Task: estimate the RPA@r2SCAN result for GeS2 (P3121).
Answer: heat of formation -0.42 eV/atom
In the lab, GeS2 (phase not stated) shows a formation enthalpy of -125.4 kJ/mol (298 K).

Q: What does PET-MAD-S 1.6 (machine-learned potential) give for In₄Al₃P₂As₅ (R3m)?
A: The lowest zone-centre optic mode frequency (negative when imaginary) is 29.27 cm^-1.

Task: estimate the PBEsol result for MgZn₅Se₂Te₄ (P3m1) (ε_[11̄00] = +1.5%, uniaxial).
Answer: E(ε) − E(0) 1.038 meV atom⁻¹ and uniaxial tensile stress (negative in compression) 0.897 GPa

Q: What does mBEEF give for Sr₂Cu₂O₅ (Pbam) (ε_[001] = -1%, uniaxial)?
A: The mean density of states in a window of roughly ±0.4 eV centred on EF is 0.402 states/eV per atom.